- alpha-Al₂O₃, Al vacancy neighboring substitutional Si on the Al site, charge +1, spin 3/2, about C3 symmetry, nucleus: Al with 6 O at 1.84 to 1.99 Å, 1.87 Å from the atom with the most spin, mean of 3 alike: DFT-HSE06 (remark: the ground state is unsure; the isotropic part lacks core polarization) ²⁷Al Fermi contact coupling A_iso -6.52 MHz, axial part b of the aluminum-27 hyperfine interaction (A∥ = A_iso + 2b) 0.42 MHz
- w-AlN, substitutional Si on the Al site, charge 0, spin 1/2, about Cs symmetry, nucleus: Al with 4 N at 1.88 to 1.95 Å, 2.85 Å from the atom with the most spin, mean of 2 alike: PBEsol on HSE06 geometries (remark: this charge is never the stable one; the isotropic part lacks core polarization) ²⁷Al Fermi contact coupling A_iso 18.7 MHz, axial part b of the aluminum-27 hyperfine interaction (A∥ = A_iso + 2b) 5.88 MHz
- diamond cubic Si, Co at an interstitial site neighboring substitutional Al, charge 0, spin 1, about C3v symmetry, nucleus: Al with 4 Si at 2.38 to 2.47 Å and 1 Co at 2.42 Å, part of the defect, 2.42 Å from the atom with the most spin: DD-PBE0 on HSE06 geometries (remark: the isotropic part lacks core polarization) ²⁷Al Fermi contact coupling A_iso 1.57 MHz, axial part b of the aluminum-27 hyperfine interaction (A∥ = A_iso + 2b) -2.33 MHz
- β-Ga2O3 [C2/m], Al on Ga's site next to interstitial O, charge -1, spin 1/2, on the Ga site with 6 O at a mean 2.00 Å, about C1 symmetry, nucleus: Al with 6 O at 1.81 to 2.02 Å, part of the defect, 3.47 Å from the atom with the most spin: PBEsol on HSE06 geometries (remark: this charge is never the stable one; the isotropic part lacks core polarization) ²⁷Al Fermi contact coupling A_iso -2.45 MHz, axial part b of the aluminum-27 hyperfine interaction (A∥ = A_iso + 2b) 1.06 MHz
- Si2N2O [Cmc21], Al on Si's site next to interstitial H, charge -1, spin 1/2, about C1 symmetry, nucleus: Al with 1 O at 1.71 Å and 3 N at 1.83 to 1.84 Å, part of the defect, 3.29 Å from the atom with the most spin: DFT-HSE06 (remark: this charge is never the stable one; the isotropic part lacks core polarization) ²⁷Al Fermi contact coupling A_iso -1.25 MHz, axial part b of the aluminum-27 hyperfine interaction (A∥ = A_iso + 2b) 0.47 MHz
- 4H-SiC [P63mc], Al on Si's site next to a vacancy of C, 4H polytype, charge -2, spin 1/2, on the hexagonal site of Si and the quasi-cubic site of C, about Cs symmetry, nucleus: Al with 3 C at 2.05 to 2.11 Å and 1 Si at 2.64 Å, part of the defect, 2.74 Å from the atom with the most spin: r2SCAN on HSE06 geometries (remark: the isotropic part lacks core polarization) ²⁷Al Fermi contact coupling A_iso -22.6 MHz, axial part b of the aluminum-27 hyperfine interaction (A∥ = A_iso + 2b) 4.98 MHz
- monoclinic HfO₂, substitutional F on the O site neighboring substitutional Al on the Hf site, charge +1, spin 1/2, on the O site with 3 Hf at a mean 2.08 Å, about C1 symmetry, nucleus: Al with 5 O at 1.84 to 2.00 Å, part of the defect, 2.91 Å from the atom with the most spin: DD-PBE0 on HSE06 geometries (remark: a lower, rearranged state exists; the isotropic part lacks core polarization) ²⁷Al Fermi contact coupling A_iso -4.94 MHz, axial part b of the aluminum-27 hyperfine interaction (A∥ = A_iso + 2b) 0.43 MHz